CaPt3B (P4mm)
functional: PBEsol
elastic stiffness c33: 240.4 GPa
elastic stiffness c44: 16.24 GPa
direction-averaged ω_p: 4.394 eV
in-plane Drude plasma frequency: 4.276 eV
c-axis Drude plasma frequency: 4.621 eV
direction-averaged resistivity scaling figure of merit (ρ_0λ): 15.53 10⁻¹⁶ Ω m²